DFT results

The (11-20) surface of rhombohedral Ga4AlSb5 (R3m) (8.8 Å slab) was studied in PET-OMat-S+D3(BJ) (machine-learned potential), where its surface energy γ equals 0.68 J/m2.
The (001) surface of monoclinic TiMoSi4 (P2/c) (8.9 Å slab) was studied in DFT (LDA) (remark: doubtful: it includes the strain energy of another functional's geometry), where its surface energy γ equals 2.25 J/m2.